{"compound": "BeGeSb2", "space_group": "#122", "method": "LDA", "remark": "doubtful: it includes the strain energy of another functional's geometry", "E_f [eV/atom]": 0.07}
{"compound": "MnSi2Zr6", "space_group": "#189", "method": "r2SCAN+rVV10", "E_f [eV/atom]": -0.47}
{"compound": "AgCuHgS4Si", "space_group": "#82", "system": "(100) face, 8.3-Å-thick slab", "method": "PET-MAD-S 1.6 (machine-learned potential)", "specific surface energy [J/m^2]": 0.67}
{"compound": "Fe11Si5", "space_group": "#221", "system": "Ge_Si center (site 2 of 3), substituted fraction x = 1/10", "method": "OFR2", "near-Fermi-level density of states (DOS, window half-width ≈ 0.4 eV) [states/eV per atom]": 0.750, "net spin magnetic moment per cell [μB]": 24.92, "maximum spin magnetic moment on a single atom [μB]": 2.611}
{"compound": "molybdite (molybdenum trioxide)", "system": "Se_O center (site 3 of 3), Se doping level: 2.08%", "method": "r2SCAN+rVV10", "a [angstrom]": 14.10, "unit-cell parameter b [angstrom]": 3.718, "cell length c [angstrom]": 3.905, "mean dopant–neighbour distance over the 2 closest atoms [angstrom]": 2.405, "change in average atomic volume [%]": 3.475}
{"compound": "CoPdPt2", "space_group": "#166", "system": "(11-20) face, 6.8-Å-thick slab", "method": "WC", "E_vac − E_F [eV]": 4.61}
{"compound": "ScZr8", "space_group": "#191", "system": "(10-10) face, 7.4-Å-thick slab", "method": "PBEsol", "E_vac − E_F [eV]": 4.24}
{"compound": "Cd3S2Te", "space_group": "#156", "system": "(11-20) face, 4.3-Å-thick slab", "method": "r2SCAN+rVV10", "specific surface energy [J/m^2]": 0.37}